| compound | symmetry | system | method | remark | substitution energy [eV] |
|---|---|---|---|---|---|
| Ti3Sn | Pm-3m | Hf on the Sn site (Hf_Sn), substitution level 1/8 | r2SCAN-L | doubtful: it includes the strain energy of another functional's geometry | 1.29 |
| TaAl | I41/amd | Ga on the Al site (Ga_Al), substitution level 1/18 | r2SCAN | - | 0.14 |
| palmierite-type Ba3Nb2O8 | - | Zr on the Ba site (Zr_Ba) (4-fold site), substitution level 1/6 | r2SCAN+D3(BJ) | - | 4.47 |
| Ca2Ni12P7 | P-6 | Te on the P site (Te_P) (9-fold site), substitution level 1/14 | PBEsol | - | 1.84 |
| eta-Ti3N2 | R-3m | O substituting for N, 1 in 14 | HSE06 | doubtful: it includes the strain energy of another functional's geometry | -1.25 |
| PtCu3 | I4/mmm | Au on the Cu site (Au_Cu) (site 2 of 2), substitution level 1/24 | r2SCAN | - | 0.42 |
| Pd3Se4 | R-3m | Te on the Se site (Te_Se) (site 1 of 2), substitution level 1/16 | HSE06+D3(BJ) | - | -0.16 |
| Ti3C2Si | P63/mmc | Na substituting for Si, 1 in 8 | PET-OMat-S (machine-learned potential) | - | 2.64 |
| PtTa2S6 | C2/m | Sb on the S site (Sb_S) (site 2 of 3), substitution level 1/18 | r2SCAN | doubtful: it includes the strain energy of another functional's geometry | 2.01 |
| Mn2ZnGa | P4/mmm | Sn substituting for Ga, 1 in 8 | PET-OMat-S (machine-learned potential) | - | 0.69 |
| TiNi5Si | P4/mmm | Co on the Ni site (Co_Ni) (12-fold site), substitution level 1/20 | r2SCAN+rVV10 | - | 0.23 |
| HfRhCoIn | I-4m2 | Fe on the Rh site (Fe_Rh), substitution level 1/8 | N12 | doubtful: it includes the strain energy of another functional's geometry | 1.05 |